PBE0-1/3 predicts that LaSiO (space group R-3m) has a strong-absorption onset (α = 10 μm⁻¹) of 2.737 eV, a R at 589 nm of 26.42 %, a refractive index n (λ = 589 nm) of 3.115, an imaginary refractive index (589 nm) of 0.001, a refractive index n (λ = 193 nm) of 1.906 and an imaginary refractive index (193 nm) of 1.684.